Formula  Space group  Case  Method  Remark  Absorption index k at 589 nm
In4Al2Sb3As3  P-4m2  +1.2% biaxial strain in the (001) plane  DFT-r2SCAN  doubtful  0.933
lead cadmium selenide Pb$_{3}$CdSe$_{4}$  I4/mmm, #139  -  DFT-PBEsol  doubtful: two programs disagree under PBEsol  3.107
Hf$_{3}$NbC$_{2}$Si$_{2}$  P3m1, #156  -  DFT-PBEsol  doubtful: two programs disagree under PBEsol  2.470
intermetallic Ta$_{4}$NbGa$_{3}$  I4/mmm, #139  -  LAK  doubtful  3.260